DFT results

GGA-PBEsol run on KCaBrI₂ in P2₁/m, #11 finished: formation energy = -1.8 eV per atom
MACE-MPA-0 (machine-learned potential) run on Ni6Co4CuAl in Imm2 finished: bulk modulus = 189 GPa